Calculated properties

Task: estimate the r2SCAN+rVV10 shifted to the HSE06 gap result for MoSe₂ (P-6m2).
Answer: RI at 589 nm (polarization ⊥ c) 4.52 and n (E ∥ c, λ = 589 nm) 3.06
Measurements on MoSe2 (2H, P63/mmc) find a refractive index of 4.22 (single crystal, in the basal plane, 77 K, long-wavelength limit, n-type). Measurements on MoSe2 (P63/mmc) find a refractive index of 4.22.

Q: What does r2SCAN+rVV10 shifted to the HSE06 gap give for CrSCl (Pmmn)?
A: The RI at 589 nm (along a) is 2.73, the b-axis refractive index at 589 nm is 4.29 and the n (E ∥ c, λ = 589 nm) is 2.47.

Q: What does r2SCAN shifted to the HSE06 gap give for EuAt2·2H2O (C2/c)?
A: The n (λ = 589 nm, E nearly ⊥ ab) is 1.98, the b-axis refractive index at 589 nm is 2.02 and the refractive index n at 5° from [100] (λ = 589 nm) is 2.02.

Task: estimate the r2SCAN+rVV10 shifted to the HSE06 gap result for RbGaS₂ (C2/c).
Answer: n(589 nm, E ⊥ ab) 2.11, b-axis refractive index at 589 nm 2.13 and RI at 589 nm (along a) 2.13

Q: What does r2SCAN+rVV10 shifted to the HSE06 gap give for CaY₂Te₂Se₂ (P2/m)?
A: The n (λ = 589 nm, E at 5° to c) is 2.78, the refractive index at 589 nm for light polarized almost perpendicular to the bc plane is 2.93 and the b-axis refractive index at 589 nm is 2.95.

Q: What does r2SCAN+U shifted to the HSE06 gap give for Pb2CoWO6 (C2/m)?
A: The b-axis refractive index at 589 nm is 2.62, the n (λ = 589 nm, E nearly ⊥ ab) is 2.63 and the refractive index n at 3° from [100] (λ = 589 nm) is 2.68.

Task: estimate the r2SCAN shifted to the HSE06 gap result for Li₂Nb(PO₄)₂ (Pnnm).
Answer: RI at 589 nm (along a) 1.77, b-axis refractive index at 589 nm 1.77 and n (E ∥ c, λ = 589 nm) 1.74

Task: estimate the r2SCAN shifted to the HSE06 gap result for PbCu2TeO6 (P1).
Answer: index of refraction at 589 nm along a principal axis tilted 22° from b 2.20, n (λ = 589 nm, E at 27° to c) 2.31 and refractive index n at 43° from [100] (λ = 589 nm) 2.52

Task: estimate the r2SCAN+rVV10 shifted to the HSE06 gap result for Mg(NO3)2 (P-3m1).
Answer: RI at 589 nm (polarization ⊥ c) 1.74 and n (E ∥ c, λ = 589 nm) 1.37

Q: What does r2SCAN shifted to the HSE06 gap give for Cs₂RbHgH₅ (I4/mcm)?
A: The RI at 589 nm (polarization ⊥ c) is 1.84 and the n (E ∥ c, λ = 589 nm) is 1.86.

Task: estimate the r2SCAN shifted to the HSE06 gap result for KEr₂CuS₄ (Cmcm).
Answer: RI at 589 nm (along a) 2.51, b-axis refractive index at 589 nm 2.43 and n (E ∥ c, λ = 589 nm) 2.57

Q: What does r2SCAN+rVV10 shifted to the HSE06 gap give for MoTe₃ (P2₁/c)?
A: The refractive index along a* (λ = 589 nm) is 3.53, the b-axis refractive index at 589 nm is 4.48 and the n (E ∥ c, λ = 589 nm) is 4.66.

Q: What does r2SCAN shifted to the HSE06 gap give for Ag₂ZnF₈ (P4/mcc)?
A: The RI at 589 nm (polarization ⊥ c) is 1.84 and the n (E ∥ c, λ = 589 nm) is 2.06.

Q: What does r2SCAN+U shifted to the HSE06 gap give for GaAlV₂O₆ (R3)?
A: The RI at 589 nm (polarization ⊥ c) is 2.12 and the n (E ∥ c, λ = 589 nm) is 2.08.

Q: What does r2SCAN+rVV10 shifted to the HSE06 gap give for Li₂ThSnSe₄ (P2/m)?
A: The refractive index at 589 nm for light polarized almost perpendicular to the bc plane is 3.03, the b-axis refractive index at 589 nm is 3.35 and the n (λ = 589 nm, E at 7° to c) is 3.51.

Q: What does r2SCAN+U+rVV10 shifted to the HSE06 gap give for KPbCoBr5 (C2/c)?
A: The refractive index at 589 nm for light polarized almost perpendicular to the bc plane is 1.93, the b-axis refractive index at 589 nm is 1.96 and the n (λ = 589 nm, E at 6° to c) is 1.97.

Task: estimate the r2SCAN+rVV10 shifted to the HSE06 gap result for CsRbAsH (Cm).
Answer: n (λ = 589 nm, E nearly ⊥ ab) 2.36, refractive index n at 7° from [100] (λ = 589 nm) 2.48 and b-axis refractive index at 589 nm 2.75

Q: What does r2SCAN shifted to the HSE06 gap give for Nd₃Si₂S₈Br (C2/c)?
A: The refractive index n at 9° from [100] (λ = 589 nm) is 2.47, the b-axis refractive index at 589 nm is 2.48 and the n (λ = 589 nm, E nearly ⊥ ab) is 2.51.

Q: What does r2SCAN shifted to the HSE06 gap give for Ta₂Ir₂AlSb (I-42d)?
A: The RI at 589 nm (polarization ⊥ c) is 4.85 and the n (E ∥ c, λ = 589 nm) is 5.05.

Q: What does r2SCAN+rVV10 shifted to the HSE06 gap give for CsCu2AuS2 (C2/m)?
A: The n (λ = 589 nm, E at 7° to c) is 2.18, the b-axis refractive index at 589 nm is 2.55 and the refractive index at 589 nm for light polarized almost perpendicular to the bc plane is 2.75.

Q: What does r2SCAN+U+rVV10 shifted to the HSE06 gap give for V₃OF₁₁ (P1)?
A: The index of refraction at 589 nm along a principal axis tilted 46° from b is 1.69, the n (λ = 589 nm, E at 35° to c) is 1.80 and the index of refraction at 589 nm along a principal axis tilted 47° from b is 1.95.

Q: What does r2SCAN+rVV10 shifted to the HSE06 gap give for K₂CdI₂F₂ (I4/mmm)?
A: The RI at 589 nm (polarization ⊥ c) is 1.79 and the n (E ∥ c, λ = 589 nm) is 1.97.

Task: estimate the r2SCAN shifted to the HSE06 gap result for TlAg₂GaS₄ (I-4).
Answer: RI at 589 nm (polarization ⊥ c) 3.13 and n (E ∥ c, λ = 589 nm) 3.03

Task: estimate the r2SCAN+rVV10 shifted to the HSE06 gap result for C12H28B10Si2 (C2/m).
Answer: n (λ = 589 nm, E at 4° to c) 1.65, b-axis refractive index at 589 nm 1.65 and refractive index at 589 nm for light polarized almost perpendicular to the bc plane 1.88